Crystal  System  Theory  Remark  Result
bare α-Al2O3(0001)  surface Al atom (bonded to 3 O, and to N of the adsorbate; 0.4 Å above the adsorbate-free surface's top heavy atom) beside intact adsorbed benzotriazole, coverage 0.73 per nm²  PBEsol ΔSCF on r2SCAN+rVV10 geometries  its lab check passed, but had no case like this; its calibration, in a metal, may not carry over  core-level Al 2p3/2 binding energy (from the vacuum level of the adsorbate-free surface, calibrated to one measured line) 78.21 eV
bare Al(111)  surface Al atom (bonded to 9 Al, and to Mo of the adsorbate; 0.3 Å below the adsorbate-free surface's top heavy atom) beside the adsorbed product of the step MoF6 → MoF5* + F*, coverage 0.91 per nm²  PBEsol ΔSCF on r2SCAN+rVV10 geometries  its lab check passed, but had no case like this; the product may have lower forms  core-level Al 2p3/2 binding energy (from the Fermi level, calibrated to one measured line) 72.21 eV; core-level Al 2p3/2 binding-energy shift (relative to the substrate's own line) -0.43 eV
NiAl(110) (clean surface)  surface Al atom (bonded to 6 Ni and 4 Al, and to O of the adsorbate; 0.1 Å above the adsorbate-free surface's top heavy atom; one of 2 alike) beside intact adsorbed CF3COOH, adsorbate coverage of 1.08 per nm²  RPBE ΔSCF on r2SCAN+rVV10 geometries  its lab check passed, but had no case like this; its calibration, in a metal, may not carry over  core-level Al 2p3/2 binding energy (from the Fermi level, calibrated to one measured line) 72.72 eV
bare RuAl(110)  surface Al atom (bonded to 6 Ru and 3 Al, and to Cl of the adsorbate; level with the adsorbate-free surface's top heavy atom) beside reacted SiMe3Cl (split into C2H6Si (on Ru), CH3 (on Ru) and Cl (on Al and Ru)), coverage 1.00 per nm²  RPBE ΔSCF on r2SCAN+rVV10 geometries  its lab check passed, but had no case like this; its calibration, in a metal, may not carry over; other products may be lower  core-level Al 2p3/2 binding energy (from the Fermi level, calibrated to one measured line) 72.30 eV